Computed values

zuktamrurite (iron diphosphide), (010) facet, d_slab = 8.4 Å; DFT-LDA (remark: doubtful: it includes the strain energy of another functional's geometry); γ_surf 2.3 J/m^2
rhombohedral KNdO₂ (R3̄m, No. 166), (112̄0) facet, d_slab = 7.2 Å; MACE-MPA-0 (machine-learned potential); γ_surf 0.8 J/m^2
orthorhombic BaSrRu₂O₆ (Amm2, No. 38), substitutional Cl impurity at the O site (site 2 of 4), 1 out of 18; r2SCAN meta-GGA; mean density of states in a window of roughly ±0.4 eV centred on EF 0.267 states/eV per atom; degree of spin polarisation around EF -42.05 %; largest local magnetic moment (spin contribution) 1.105 Bohr magnetons
cubic LaIn₃ (Pm3̄m, No. 221), (111) facet, d_slab = 8.1 Å; PET-OMAD-S (machine-learned potential); γ_surf 0.7 J/m^2